- Zn<sub>3</sub>Rh<sub>2</sub>La<sub>2</sub> in C2/m: r2SCAN mean interband ε″ (800–2500 nm) 32
- BaGa2Sn2 in I4/mmm: r2SCAN mean interband ε″ (800–2500 nm) 23
- Y6Ni2Bi in Immm: r2SCAN mean interband ε″ (800–2500 nm) 35
- AgSr<sub>3</sub>Ba in Pm-3m: r2SCAN mean interband ε″ (800–2500 nm) 24
- BaPdSn6 in P4/mmm: r2SCAN mean interband ε″ (800–2500 nm) 40
- IrRhRuTa in Pmmm: r2SCAN mean interband ε″ (800–2500 nm) 33
- ScCuGa2 in Pnma: r2SCAN mean interband ε″ (800–2500 nm) 29
- InSc<sub>6</sub>As<sub>2</sub>Se<sub>3</sub> in C2/m: r2SCAN mean interband ε″ (800–2500 nm) 17
- GaNbMn<sub>2</sub> in P4/mmm: r2SCAN mean interband ε″ (800–2500 nm) 27
- Ca2Pt2Cd in Immm: r2SCAN mean interband ε″ (800–2500 nm) 17
- Pb<sub>2</sub>NiZr<sub>6</sub> in P-62m: r2SCAN mean interband ε″ (800–2500 nm) 30
- AgPt<sub>6</sub>Rh in P4/mmm: r2SCAN mean interband ε″ (800–2500 nm) 76
- Th<sub>2</sub>YCs<sub>3</sub>S<sub>6</sub> in C2/m: r2SCAN+rVV10 mean interband ε″ (800–2500 nm) 3.3
- LaBa<sub>2</sub>S<sub>3</sub> in C2/m: r2SCAN+rVV10 mean interband ε″ (800–2500 nm) 0.50
- Pd<sub>4</sub>Sr<sub>3</sub>As<sub>4</sub> in Pmmm: r2SCAN mean interband ε″ (800–2500 nm) 18
- Hf2GeSb in P63/mmc: r2SCAN mean interband ε″ (800–2500 nm) 12
- BaIr2B2 in I4/mmm: r2SCAN mean interband ε″ (800–2500 nm) 11
- Mo<sub>6</sub>W in I4/mmm: r2SCAN mean interband ε″ (800–2500 nm) 19
- ZnCaGe<sub>2</sub> in P2<sub>1</sub>/m: r2SCAN mean interband ε″ (800–2500 nm) 18
- Al<sub>8</sub>Zn<sub>2</sub>Ni<sub>3</sub> in Cmmm: r2SCAN mean interband ε″ (800–2500 nm) 34
- Ta<sub>2</sub>TeS<sub>3</sub> in Imm2: r2SCAN+rVV10 mean interband ε″ (800–2500 nm) 7.9
- PtPd<sub>2</sub>Ca<sub>4</sub> in R-3m: r2SCAN mean interband ε″ (800–2500 nm) 35
- Ir<sub>2</sub>FeCr in Pmmm: r2SCAN mean interband ε″ (800–2500 nm) 57
- CuIrLaCa in Amm2: r2SCAN mean interband ε″ (800–2500 nm) 27
- Ir<sub>2</sub>La<sub>3</sub>Ge<sub>4</sub> in C2/m: r2SCAN mean interband ε″ (800–2500 nm) 30
- Ca2IrGa3 in P63/mmc: r2SCAN mean interband ε″ (800–2500 nm) 25
- RuSc<sub>2</sub>Si<sub>2</sub> in P4/mbm: r2SCAN mean interband ε″ (800–2500 nm) 21
- Sc<sub>4</sub>GeCSb in Cmcm: r2SCAN mean interband ε″ (800–2500 nm) 17
- AlPt<sub>2</sub>TiLa in I-4m2: r2SCAN mean interband ε″ (800–2500 nm) 39
- Au<sub>3</sub>BaAs in I4mm: r2SCAN mean interband ε″ (800–2500 nm) 16
- Al<sub>3</sub>Zn<sub>2</sub>Hf<sub>3</sub> in Cmcm: r2SCAN mean interband ε″ (800–2500 nm) 37
- Pd4PtZn3 in Pmmm: r2SCAN mean interband ε″ (800–2500 nm) 36